First-principles data

At the r2SCAN level, the CdSiP2 chalcopyrite(110) surface (18.0 Å film) shows an electron affinity (EA) of 4.34 eV.
According to PBEsol, Sr3Sn2O7 in Cmcm has an enthalpy of formation of -2.41 eV/atom.